Simulation summary

DFT (r2SCAN) run on amorphous gallium zinc oxide with an atomic Ga:Zn ratio of 1:5, O atom (bonded to 1 Ga and 3 Zn; 3.62 Å from the defect) at an O vacancy with one H 2.3 Å away (charge -1; as H on metal; the missing O was bonded to 2 Ga and 1 Zn; the metals nearest to the vacant site are Ga at 1.6 Å, Ga at 1.8 Å, Zn at 2.5 Å, Zn at 2.9 Å and Zn at 3.3 Å) (remark: such values missed their lab check; a learned potential made the glass; metals trap two of the electrons, and in HSE06 such forms are almost never as stable as charge +1) finished: ¹⁷O quadrupolar coupling constant C_Q = -1.26 MHz, quadrupolar asymmetry parameter ηQ = 0.23
hybrid DFT (HSE06) run on C on O's site near the interface of amorphous SiO2 on amorphous InGaZnO4, 2.5 Å into the amorphous InGaZnO4 from interface 2 (remark: one site in one model; the glass itself may hold the carrier; includes a wider rearrangement of the stack; an unsure charge correction; this method missed its lab check) finished: defect level (+6/+4) above EV of a-InGaZnO4 = 2.15 eV
RPBE ΔSCF on r²SCAN+rVV10 geometries run on bare Ag(111) slab, Cl atom (bonded to 3 Ag of the surface) of the adsorbed product of the step TiCl4 → TiCl3* + Cl*, θ = 0.87 nm⁻² (remark: its lab check passed, but had no case like this; the product may have lower forms) finished: Cl 2p3/2 BE (vs. EF, one-point calibration to experiment) = 197.69 eV
rev-vdW-DF2 run on Ti(N(CH3)2)2Cl2 adsorbed on Al-terminated Al3Ti(110) precovered with 8.6 Cl per nm², supercell area of 1.4 nm² (remark: this method missed its lab check on clean surfaces; the surface itself rearranges; may include a further rebuilding of the surface; the layer is metastable; it binds differently on the clean surface) finished: ΔΔE_ads vs. clean surface (positive = weaker binding) = 1.53 eV
r²SCAN ΔSCF run on zinc-blende GaAs (F-43m, No. 216), vacancy–zinc defect pair (V_As–Zn_Ga), charge +2, atom: Ga with 3 As at 2.39 to 2.40 Å, 3.0 Å from the defect (remark: such values missed their lab check, which had only other elements; one k-point can split like atoms by about 0.3 eV; less sure, as charge may have moved towards the hole) finished: Ga 2p binding energy shift with respect to the pristine bulk = 1.01 eV, final-state contribution to the Ga 2p core-level shift relative to the perfect crystal = -0.04 eV
DFT (r2SCAN) run on CoSi2 (Fm-3m, No. 225), vacancy-assisted yttrium migration, substituting for Co, as a complex with a vacant Co site (remark: this method missed its lab check) finished: Q at fixed vacancy concentration = 1.25 eV
binary-encounter-Bethe (BEB) theory on G0W0 levels//ωB97X-D3(BJ) run on gaseous BH2(NEt2), name: (diethylamino)borane (remark: not checked against measurements) finished: total electron-impact ionization cross section at 10 eV = 0.0429 Å², total electron-impact ionization cross section at 12 eV = 0.334 Å², total electron-impact ionization cross section at 15 eV = 1.76 Å², total electron-impact ionization cross section at 20 eV = 5.51 Å², total electron-impact ionization cross section at 30 eV = 11.1 Å², total electron-impact ionization cross section at 50 eV = 15.6 Å²
HSE06 on r²SCAN geometries run on amorphous In2O3, O atom (bonded to 3 In; 3.27 Å from the defect) (the higher in coupling of 2 such) at interstitial H (charge -1; as a hydroxyl; nearest metals In at 2.7 Å, In at 2.8 Å, In at 2.9 Å, In at 3.2 Å and In at 3.7 Å) (remark: such values missed their lab check; a learned potential made the glass; metals trap two of the electrons, and in HSE06 such forms are almost never as stable as charge +1) finished: ¹⁷O quadrupolar coupling constant C_Q = 6.55 MHz
r²SCAN+rVV10 run on wurtzite Al0.67Sc0.33N(0001) film sandwiched between two Mo(110) electrodes under short-circuit boundary conditions, 8 cation planes thick, ordered alloy with zigzag chains of the rarer cation, bcc Mo strained to fit the film, abrupt single-domain model, with Pt in place of the metal of the electrode's first plane at its top interface (remark: not checked against measurements; an electrode reconstructed; such voltages were far off in lab checks, mostly with the wrong sign) finished: built-in voltage (ΦBn,top − ΦBn,bottom)/q at D = 0 = 0.56 V
hybrid DFT (HSE06) run on β-Ga2O3 (C2/m, No. 12), lithium–lithium defect pair (Li_i–Li_Ga), charge 0, spin 1/2, on the Ga site with 4 O at a mean 1.84 Å, about C1 symmetry, nucleus: Ga with 4 O at 1.81 to 1.88 Å, 1.88 Å from the atom with the most spin (remark: a lower, rearranged state exists) finished: ⁶⁹Ga nuclear quadrupole coupling eQV_zz/h = -24.9 MHz, electric field gradient asymmetry parameter = 0.74, site spin magnetisation (Voronoi-cell integration) = -0.005 electrons, PAW-sphere s spin population of the atom = -0.005 electrons, p-orbital spin population in the atom's PAW sphere = -0.009 electrons, d contribution to the site's PAW-sphere spin magnetisation = 0.005 electrons
RPBE run on H sitting interstitially at the (011) twin boundary in TiSi2 (C54 structure), solute coverage of one atom per 1.13 nm², a < b < c setting (remark: not checked against measurements; the fracture surfaces are metastable; may depend strongly on the coverage) finished: Rice-Wang change in work of separation per solute atom, solute at its most stable site on either fracture surface (negative if embrittling) = -0.70 eV
HSE06-D3(BJ)//r²SCAN+rVV10 run on ZrO2(001) (monoclinic, clean surface), etch step *ZrBr + HBr(g) → *ZrBr-Br + H (on 1 O), where Br is shared with Zr (HBr splitting its H-Br bond; once the site has reacted with 1 HBr), cell area 1.07 nm² (remark: not checked against measurements; the surface is metastable, as it has a lower form) finished: adsorption energy ΔE_ads of the unreacted species (more negative = more strongly bound) = -0.55 eV, ΔE_rxn from isolated reactants to product = -1.48 eV
DFT (r2SCAN) run on SiC (F-43m), interstitial He at the C core of the 90° Shockley partial, Burgers vector 1/6⟨112⟩, line along ⟨110⟩, glide plane (111), core structure: glide set, with the double-period reconstruction, one defect per 12.3 Å of line finished: He nearest-neighbour distance at the dislocation core (q = 0) = 2.07 Å, Löwdin atomic charge of He at the dislocation core (defect charge state 0) = 0.10 e, distance from the dislocation core center to the most stable site, q = 0 = 1.7 Å, percentage excess in Voronoi volume, in the pristine core, at its preferred site in charge state 0 = 3.8 %
DFT (PBEsol) run on Co at the Rh(111)/TaN(0001) coincidence interface with N-terminated WC-type TaN, interfacial solute density of one atom per 1.00 nm², 16:13 surface cells in coincidence at 13.9°, TaN side strained by 1.5% and 1.5% (remark: not checked against measurements; an idealized interface, with no sites tried inside the TaN) finished: segregation energy at the most stable site, relative to a substitutional site in bulk Rh (negative = favorable segregation) = -0.35 eV
r²SCAN on r²SCAN+rVV10 geometries run on freestanding (011)-oriented antipolar Pbca Hf0.5Zr0.5O2 thin film with a thickness of 8 cation layers, orientation given in the axes of a 10.0 × 5.2 × 5.1 Å cell, Hf planes alternating with Zr planes, 6 H2O per surface, in-plane cell area 73 Å² (remark: the same calculation in r2SCAN+rVV10 missed its lab check) finished: specific surface energy (mean of both faces, relative to the crystal and free H2O at 0 K) = -0.17 J/m2, average adsorption energy E_ads per H2O molecule, referenced to the clean slab (negative if favourable) = -1.500 eV
PBEsol ΔSCF on r²SCAN+rVV10 geometries run on amorphous InGaZnO4 with 6.9 OH groups/nm², surface Ga atom (bonded to 4 O; 4.7 Å below the adsorbate-free surface's top heavy atom) beside the adsorbed product of the step O-H* + O-AlMeCl* → (O)2AlCl* + CH4 (earlier: AlMe2Cl monomer binds at O-H and loses Me as CH4), θ = 0.86 nm⁻² (remark: its lab check passed, but had no case like this; one small patch, and a learned potential made the glass; the surface is metastable, as it has a lower form; its calibration, in a metal, may not carry over; the product may have lower forms) finished: Ga 2p3/2 binding energy (referenced to the vacuum level of the adsorbate-free surface, calibrated to one measured line) = 1121.33 eV